DFT results

With HSE06 ΔSCF on r2SCAN+rVV10 geometries, we obtain for a surface Zn atom (bonded to 3 O, and to O of the adsorbate; 0.7 Å below the adsorbate-free surface's top heavy atom; one of 3 alike) beside reacted Si(OEt)4 (split into C6H15O3Si (on O and Zn) and C2H5O (on Zn)) on bare a-InGaZnO4 (coverage 0.86 per nm²) (remark: its lab check passed, but had no case like this; one small patch, and a learned potential made the glass; its calibration, in a metal, may not carry over; other products may be lower) a Zn 2p3/2 binding energy (referenced to the vacuum level of the adsorbate-free surface, calibrated to one measured line) of 1027.76 eV. Calculations on a surface Zn atom (bonded to 3 O, and to N of the adsorbate; 1.1 Å below the adsorbate-free surface's top heavy atom) beside the adsorbed product of the step O-H* + Zr(NMe2)4 → O-Zr(NMe2)3* + HNMe2 on hydroxylated w-ZnO(0001) with a bridging OH coverage of 5.6 nm⁻² (coverage 0.92 per nm²) with HSE06 ΔSCF on r2SCAN+rVV10 geometries (remark: its lab check passed, but had no case like this; the slab has an unscreened polarization field; the slab's own field lowers the top's lines by roughly 0.2 eV against the substrate's; its calibration, in a metal, may not carry over; the product may have lower forms) yield a Zn 2p3/2 binding energy (referenced to the vacuum level of the adsorbate-free surface, calibrated to one measured line) of 1024.27 eV.